First-principles data

1. reaction WFCl4(g) + e⁻ → WFCl3⁻(g) + Cl(g): r²SCAN-D4//ωB97X-D3(BJ) (remark: not checked against measurements) thermochemical threshold E_th(0 K) 1.18 eV
2. the gas-phase dissociative electron attachment e⁻ + CF2Cl → CF2 + Cl⁻: B2GP-PLYP-D3(BJ)//ωB97X-D3(BJ) (remark: not checked against measurements) thermochemical threshold E_th(0 K) -1.41 eV
3. dissociative electron ionisation of an isolated MoS3 molecule giving neutral MoS2, S⁺ and 2 outgoing electrons: ωB97M-V//ωB97X-D3(BJ) (remark: not checked against measurements) thermochemical threshold E_th(0 K) 14.38 eV
4. gas-phase ion-pair formation e⁻ + α-terpinene → C7H9⁻ (SMILES CC1=CC=[C]CC1) + iPr⁺ + e⁻, parent molecule: 1-isopropyl-4-methyl-1,3-cyclohexadiene: ωB97M-V//ωB97X-D3(BJ) (remark: not checked against measurements) thermochemical threshold E_th(0 K) 10.55 eV